DFT results

r2SCAN+rVV10 gives the reaction MoO2Cl2 → MoO2Cl* + Cl* at a full inhibitor layer of (dimethylamino)trimethylsilane (bound by SiMe3(NMe2) + F* → C2H6N* + SiC3H9F; 2.5 per nm²) on a-HfO₂ surface covered with fluorine at 6.7 atoms/nm² (lateral cell area: 1.19 nm²) (remark: not checked against measurements; from a constrained structure, not a true saddle; one patch of a glass that a learned potential made; the slab has a lower form) an energy of the transition state with respect to the separated reactants of -0.91 eV, an activation barrier relative to the adsorbed state of 0.46 eV and a change in transition-state energy on inhibition, inhibited minus uninhibited, most favourable site on each surface of 0.03 eV.
r2SCAN+rVV10 predicts that (1,3-cyclohexadiene)(p-cymene)ruthenium adsorbed on TiN(100) (clean surface) (lateral cell area: 1.16 nm²) (remark: not checked against measurements; crowded by its periodic images; the adsorbed molecule has a nearly broken bond) has an adsorption energy for molecular (undissociated) adsorption, negative if favorable of -1.50 eV.